Calculated properties

α-cristobalite SiO₂(101) surface with 4.9 single silanol groups per nm², band of the O-H stretch of hydrogen-bonded OH bonded to Si (one mode per cell) at the reacting site before the step O-HfCl3* + iPrOH → O-HfCl2(OiPr)* + HCl (earlier: HfCl4 binds at O-H and loses Cl as HCl), computational cell 1.6 nm² in area
functional: PBEsol
remark: not checked against measurements; rough, from few k-points
IR band intensity per simulation cell (sum over both field directions parallel to the surface): 770 km/mol

clean Si(001)-2×1, band of the twist of BH2 bonded to Si and Sn (mixed with the bend of SiH bonded to B, two Si and Sn; one mode per cell) at the reacting site after the step BH3(g) → BH2* + H* (at the two atoms of one dimer (bare Si and bare Sn)), 2.4 nm² cell
functional: rev-vdW-DF2
remark: not checked against measurements; the product may have lower forms
IR intensity per cell with the field normal to the surface: 0.0 km/mol

NH₂/NH-terminated β-Si₃N₄(10-10) (4.5 NH₂ nm⁻², 4.5 NH nm⁻²), band of the Si-N stretch of NH2 bonded to Si (mixed with the motion of the slab's own bonds; one mode per cell) at the reacting site after the step N-H* + SiMe3(NMe2) → N-SiMe3* + HNMe2, computational cell 1.3 nm² in area
functional: PBEsol
remark: not checked against measurements; the product may have lower forms; rough, from few k-points
IR band intensity per simulation cell (sum over both field directions parallel to the surface): 74 km/mol

clean Ru(0001), band of the antisymmetric deformation of CH3 bonded to Ru and Si (mixed with the antisymmetric deformation of CH3 bonded to Si; the higher in wavenumber of 2 such; 2 modes per cell) at the reacting site after the step SiHMe3 → SiMe3* + H*, computational cell 1.0 nm² in area
functional: r2SCAN+rVV10
remark: not checked against measurements; the product may have lower forms
IR intensity per cell with the field normal to the surface: 0.3 km/mol